Task: estimate the r2SCAN+rVV10 result for the band of the rock of CH3 bonded to Si (mixed with the antisymmetric Si-C stretch of CH3 bonded to Si; the 2nd highest in wavenumber of 3 such; 2 modes per cell) at the reacting site before the step O-SiMe3* + Si2Cl6 → O-Si(SiCl3)Cl2* + SiMe3Cl (earlier: SiMe3(NMe2) binds at O-H and loses NMe2 as HNMe2; SiCl3 = trichlorosilyl) on α-cristobalite SiO2(101) with 4.9 single silanols per nm² (1.6 nm² cell) (remark: not checked against measurements).
Answer: infrared intensity per cell for polarization perpendicular to the surface 0.1 km/mol